Simulation summary

| crystal | symmetry | case | theory | remark | work function [eV] |
|---|---|---|---|---|---|
| HfZrTaS<sub>6</sub> (hafnium zirconium tantalum sulfide) | - | atomically thin sheet | r²SCAN+rVV10 | - | 5.2 |
| intermetallic BaPdSn<sub>3</sub> | - | thin film exposing the (100) face, around 10 Å in thickness | HISS+SOC | - | 3.9 |
| Ca<sub>3</sub>Pd<sub>2</sub>As<sub>4</sub> (calcium palladium arsenide) | No. 12 | (001) surface plane, film 16.1 angstroms in thickness | HSE06 | - | 4.4 |
| (101) intermetallic Ni<sub>4</sub>Au<sub>3</sub> surface | No. 139 | film 8.2 angstroms in thickness | r²SCAN+rVV10 | - | 4.9 |
| (010) intermetallic Ta<sub>5</sub>Ru<sub>6</sub>Pt surface | No. 71 | film 10.2 angstroms in thickness | r²SCAN+SOC | - | 4.0 |
| (100) intermetallic MgInAl surface | No. 129 | film 6.2 angstroms in thickness | PBEsol | - | 3.9 |
| Zr4SnC2Se | P-6m2 | (11-20) surface, 5.1 Å film | HSE03 | - | 3.4 |
| (010) K<sub>2</sub>N<sub>2</sub>F surface | No. 12 | film 5.7 angstroms in thickness | BLYP | - | 0.9 |
| Li | - | (0001) film, about 15 Å thick, with Ag for the outermost Li | AM05 | - | 3.8 |
| Li<sub>2</sub>TeI<sub>6</sub> | - | neutral Li<sub>Te</sub> in a sheet, 63-atom host supercell | mBEEF | - | 6.5 |
| NbMo<sub>4</sub>SSe<sub>9</sub> | - | neutral V<sub>Se</sub> (site 2 of 5) in a sheet, 30-atom host supercell | PBEsol | doubtful | 5.4 |
| intermetallic HfTa<sub>2</sub>Al<sub>2</sub> | - | thin film exposing the (100) face, approximately 11 Å thick, indexed in the ordered unit cell, with In on the outermost Al sites | r2SCAN | - | 4.3 |